Simulation summary

According to r2SCAN+rVV10, a polar tetragonal (P4mm) BaTiO3(001) slab between the (001) faces of two short-circuited platinum electrodes (17 cation planes thick, ending in TiO2, fcc Pt strained to fit the film, abrupt single-domain model, with Hf in place of all the outermost cations at its top interface, polarized toward the top interface, reached by spontaneous reversal from the opposite polarity) (remark: not checked against measurements) has an out-of-plane zero-field polarization of the structure in the film's middle of 35.9 μC/cm², an electric displacement field in the film's middle of 36.2 μC/cm², an out-of-plane strain in the film's middle (relative to the bulk at the same in-plane lattice) of 0.2 % and a mean out-of-plane polar cation-anion offset in the bulk of 0.14 Å.

According to DD-PBE0 on HSE06 geometries, a vacancy–Si defect pair (V_As–Si_Ga) in zinc-blende GaAs (F-43m) (charge +1, spin 1/2, about Cs symmetry, nucleus: As with 1 Si at 2.39 Å and 3 Ga at 2.49 Å, 2.39 Å from the atom with the most spin) (remark: this charge is never the stable one; the isotropic part lacks core polarization) has an isotropic ⁷⁵As hyperfine coupling a of 36.7 MHz and an axial ⁷⁵As hyperfine coupling b (A∥ = a + 2b) of 16.6 MHz.

According to optB88-vdW//rev-vdW-DF2, the reaction Rh(EtCp)(cod)* → Rh(cod)* + (EtCp)* on Rh(211) precovered with 7.3 CO per nm² (1.78 nm² cell, cod: 1,5-cyclooctadiene) (remark: the same calculation in rev-vdW-DF2 missed its lab check on clean surfaces' barriers; the clean surface was searched harder than the layer) has an energy of the transition state less that on the clean surface, both relative to the gas of 1.28 eV.

At the PBEsol on r2SCAN geometries level, an interstitial Ta solute atom in hydrogenated amorphous silicon carbonitride SiCN:H (39% H) (charge q = +3, EF − E_VBM = Eg/2, mean of the per-cell minimum-energy sites) (remark: not checked against measurements; the glass is a bond-switching model; an electronic state is unsure; the glass settled further in some cells) shows a solution energy (against bulk Ta) of 5.65 eV and a solution energy (against a free Ta atom) of -3.28 eV.

According to DD-RSH-CAM, Bi on W's site in WO3 (P21/c) (remark: spin-orbit coupling matters here, and is left out; this method missed its lab check) has a transition level above valence band (+3/0) of 1.53 eV, a transition level below conduction band (+3/0) of 2.33 eV, a transition level above valence band (0/-1) of 1.69 eV, a transition level below conduction band (0/-1) of 2.17 eV, a transition level above valence band (-1/-3) of 3.02 eV and a transition level below conduction band (-1/-3) of 0.84 eV.

At the DD-r2SCAN level, Te-site F in zinc-blende CdTe (F-43m) (total magnetic moment 1 μB for q = 0 and 0 μB for q = -1) (remark: one charge is never the lowest (negative U); it has rearranged away from the named sites; one vibration describes it poorly; such barriers missed their lab check, and real ones can be far lower) shows a Marcus capture barrier (electron capture at charge 0) of 0.01 eV and a Marcus capture barrier (hole capture at charge -1) of 0.06 eV.

According to r2SCAN+rVV10, GaN(10-10), with one OH on each top Ga and one H on each top N, after adsorbing 8.1 HCl per nm² (0.99 nm² cell) (remark: a rebuilt layer, which a real surface needn't reach) has a mean Bader charge before the modification (surface N bonded to 1 H of the added atoms) of -1.62 e, a mean Bader charge after the modification (surface N bonded to 1 H of the added atoms) of -1.47 e, a mean length of the intact back bonds to Ga before the modification (surface N bonded to 1 H of the added atoms) of 1.938 Å and a mean length of the intact back bonds to Ga after the modification (surface N bonded to 1 H of the added atoms) of 1.947 Å.

According to RPBE//rev-vdW-DF2, the reaction Ru(tmm)(CO)3(g) + HCHO(g) → Ru(s) + CH3CCH(g) + 1/2 C2H2(g) + 4 CO(g) + 3/2 H2(g) (tmm: trimethylenemethane) (remark: this method missed its lab check, putting depositions too far uphill) has an electronic reaction energy of 4.94 eV, a reaction free energy with each gas at 1 bar (200 °C) of 0.88 eV, a reaction free energy with each gas at 1 bar (300 °C) of 0.15 eV and a reaction free energy with each gas at 1 bar (400 °C) of -0.58 eV.